Calculated properties

Within HSE06, interstitial H near the interface of Al2O3 on 4H-SiC(0001) (2.5 Å into the 4H-SiC from interface 2, the C face, (000-1), of 4H-SiC against Al2O3, bonded to 1 C + 1 Si at charge +1, bonded to 1 C at charge -1) (remark: one site in one model; a metastable level; this method missed its lab check) is found to have a (+1/0) charge transition level above the VBM of 4H-SiC of 2.00 eV, an energy of the 4H-SiC CBM above the +1/0 transition level of 1.14 eV, a (+1/0) charge transition level above the VBM of amorphous Al$_2$O$_3$ of 4.49 eV, an energy from the +1/0 transition level up to the amorphous Al$_2$O$_3$ CBM of 0.94 eV, a (0/-1) charge transition level above the VBM of 4H-SiC of 1.81 eV and an energy of the 4H-SiC CBM above the 0/-1 transition level of 1.33 eV. A surface Si atom (bonded to H and 2 Si, and to Cl of the adsorbate; 0.1 Å above the adsorbate-free surface's top heavy atom) beside adsorbed atomic Cl on Si(100)-(2×1) with two H atoms per dimer, one at each end (surface coverage 0.85 nm⁻²) was studied in r2SCAN on r2SCAN+rVV10 geometries (remark: a bond of the surface opens), where its atoms-in-molecules (AIM) charge on Si in the ground state equals 1.19 e and its Bader charge on Si in the core-hole state, including the charge of the hole equals 0.16 e.